Simulation summary

r²SCAN+rVV10 gives rhombohedral Ca₂STe (space group R3̄m, rhombohedral) a formation energy per atom of -2.15 eV per atom. r2SCAN meta-GGA predicts that monoclinic Au₂Cu₅Pd₅ (space group C2/m, monoclinic) has an ε1 at 633 nm of -8.8 and an imaginary permittivity ε″ at 633 nm of 17. r2SCAN meta-GGA predicts that LaZnGe (space group P63/mmc) has a DOS at EF of 0.33 per eV per atom. r2SCAN meta-GGA gives rhombohedral Al₃FeHf₂ (space group R3̄m, rhombohedral) a ⟨q_Bader⟩(Hf) of 1.07 e, a ⟨q_Bader⟩(Fe) of -1.72 e and a ⟨q_Bader⟩(Al) of -0.14 e. r2SCAN meta-GGA predicts that InSn (space group P4/mmm) has a formation energy per atom of 0.12 eV per atom. HSE06 hybrid DFT gives CoNb4Te4 (space group Pbam) a theoretical energy band gap of 0.00 eV. HSE06 hybrid DFT predicts that monoclinic In₂MnS₆Ti₂ (space group C2/m, monoclinic) has an effective mass of holes mh along the highest-mass direction of 1.6 m_0, a hole density-of-states effective mass of 0.39 m_0 and a NV (300 K) of 6.1e+18 cm^-3. r²SCAN+rVV10 predicts that tetragonal OS₄Sr₅ (space group I4, tetragonal) has a V/N of 25.3 Å³ per atom. r2SCAN meta-GGA gives LiNiPa2S5 (space group Cmc21) a band center ε_3p − EF of occupied S states of -3.93 eV. r2SCAN meta-GGA gives BaLuHO2 (space group P3221) a Lu–O nearest-neighbor distance of 2.10 angstrom, a Lu–H nearest-neighbor distance of 2.25 angstrom and a Ba–O nearest-neighbor distance of 2.72 angstrom. r²SCAN+rVV10 shifted to the HSE06 gap predicts that triclinic BrCl₄Os (space group P1̄, triclinic) has a refractive index for 589 nm light polarised at an angle of 59° to the b-axis of 2.66, a refractive index n at 11° from [100] (λ = 589 nm) of 3.06 and a refractive index at 589 nm at 26° to the c axis of 3.42. r2SCAN meta-GGA predicts that rhombohedral Ga₄LaNi₂Rh (space group R3̄m, rhombohedral) has a rhodium 4d occupation number per atom of 8.4, a band center ε_4d − EF of occupied Rh states of -3.08 eV, a gallium 4s occupation number per atom of 1.1, a band center ε_4s − EF of occupied Ga states of -6.91 eV, a gallium 4p occupation number per atom of 2.2 and a band center ε_4p − EF of occupied Ga states of -3.58 eV. r²SCAN+rVV10 predicts that monoclinic PdS₄Se₂Ta₂ (space group C2/m, monoclinic) has an interband part of Im ε(ω) at a photon energy of 3 eV of 11 and an interband part of Im ε(ω) at a photon energy of 5 eV of 10. r2SCAN meta-GGA predicts that monoclinic K₄O₄Re (space group C2/m, monoclinic) has a largest spin magnetic moment in an atom-centered sphere of 0.38 Bohr magnetons. r²SCAN+U+rVV10 predicts that tetragonal Cl₇Cu₂KRb₂ (space group I4/mmm, tetragonal) has a formation energy per atom of -1.49 eV per atom. HSE06 hybrid DFT gives Ruddlesden–Popper bilayer strontium ruthenate (space group I4/mmm, tetragonal) a theoretical Eg (one spin channel) of 1.46 eV. HSE06 hybrid DFT gives triclinic FeMn₅O₂₄P₆ (space group P1, triclinic) a theoretical Eg^dir of 2.05 eV. r2SCAN meta-GGA predicts that hexagonal Cd₃Sc (space group P6₃/mmc, hexagonal) has a theoretical energy band gap of 0.00 eV. r2SCAN meta-GGA gives monoclinic As₃PS₂Y₆ (space group C2/m, monoclinic) a R(450 nm) of 31 %, a R(550 nm) of 25 %, a R(633 nm) of 23 % and a R(650 nm) of 22 %. r2SCAN meta-GGA predicts that hexagonal Ni₅Pt (space group P6̄2m, hexagonal) has a R(450 nm) of 68 %, a R(550 nm) of 68 %, a R(633 nm) of 71 % and a R(650 nm) of 72 %. r²SCAN+rVV10 shifted to the HSE06 gap gives Rb2Au2TeSe (space group Amm2) a refractive index n along [100] at λ = 589 nm of 2.62, a RI at 589 nm (along b) of 2.10 and a refractive index nc at 589 nm of 2.51. r2SCAN meta-GGA gives monoclinic C₄Ca₃Co (space group C2/m, monoclinic) a C44 of 38.3 GPa, a C55 of 58.3 GPa, a C66 of 22.8 GPa, a C15 of -42.6 GPa, a C25 of 18.4 GPa and a C35 of 14.2 GPa. r2SCAN meta-GGA predicts that Y2CuAu3Si4 (space group P-4m2) has an unscreened Drude plasma frequency ħω_p of 3.82 eV, a smallest principal value of unscreened ħω_p of 2.13 eV, a first (lowest) plasmon energy of 16.25 eV, a solar absorptivity of the opaque material of 46 %, a T_vis of a 10 nm film of 18 % and a width of the hyperbolic region of 0.00 eV. r2SCAN meta-GGA gives tetragonal GaNi₇Si₂ (space group I4/mmm, tetragonal) a Ni–Si nearest-neighbor distance of 2.24 angstrom, a Ni–Ga nearest-neighbor distance of 2.49 angstrom and a nearest-neighbour spacing d(Ni–Ni) of 2.49 angstrom.